crystal	symmetry	functional	volumetric mass density [g/cm^3]	formation energy with respect to competing phases [meV/atom]	cohesive energy Ec [eV atom⁻¹]	electronic density of states at the Fermi level N(EF) [per eV per atom]	experimental value
ZrTe₃	P2₁/m	r2SCAN+rVV10	6.67	-16	4.20	0.30	density = 6970 kg/m³